Task: estimate the DFT-r2SCAN result for the Zn17MnW18N36(0001) surface [P-3m1] (remark: may be polar).
Answer: surface formation energy 1.7 J m-2

Q: What does DFT-PBEsol give for the (105) surface of LaPtGe [I41md]?
A: The surface formation energy is 1.2 J m-2.

Task: estimate the DFT-r2SCAN result for the TmAgMo2O8(101) surface [P4/nnc].
Answer: surface formation energy 0.5 J m-2

Q: What does DFT-r2SCAN give for the RhCu3(112) surface [I4/mmm]?
A: The surface formation energy is 1.7 J m-2.

Task: estimate the DFT-r2SCAN result for the TaGa2(311) surface [Cmmm].
Answer: surface formation energy 1.1 J m-2

Q: What does DFT-r2SCAN give for the Sr8Ta15AsO48(1-11) surface [P1]?
A: The surface formation energy is 1.2 J m-2.

Q: What does r²SCAN+rVV10 give for the CaSnSe2(001) surface [I41/amd]?
A: The surface formation energy is 0.4 J m-2.

Task: estimate the DFT-r2SCAN result for the Ta4VGe3(411) surface [I4/mcm].
Answer: surface formation energy 2.2 J m-2

Task: estimate the DFT-r2SCAN result for the (101) surface of Ag2Ga2SeS3 [C2].
Answer: surface formation energy 0.5 J m-2

Q: What does r²SCAN+rVV10 give for the KAgSn3(213) surface [I4mm]?
A: The surface formation energy is 0.6 J m-2.

Q: What does DFT-r2SCAN give for the Ti3SnC(100) surface [Pm-3m]?
A: The surface formation energy is 1.6 J m-2.

Q: What does DFT-PBEsol give for the Ba8Sr7Bi8In8IrO48(010) surface [P1]?
A: The surface formation energy is 0.9 J m-2.